compound; system; functional; remark; average initial-state Zr 3d core-level shift relative to the mean line in amorphous ZrO2 3 to 5.5 Å from the metal [eV]; minimum initial-state Zr 3d core-level shift relative to the mean line in amorphous ZrO2 3 to 5.5 Å from the metal [eV]; maximum Zr 3d initial-state CLS with respect to the average line position 3–5.5 Å from the metal in a-ZrO2 [eV]
pair of Pt(111) electrodes separated by amorphous ZrO2; model's 4 Zr atoms bonded to six O and one Pt in the amorphous ZrO2 in a stack; PBEsol on r2SCAN geometries; "atoms' shifts narrowly missed their lab check; one small model of the interface; the shift's zero is unsure by a few tenths of an eV"; 0.07; -0.23; 0.52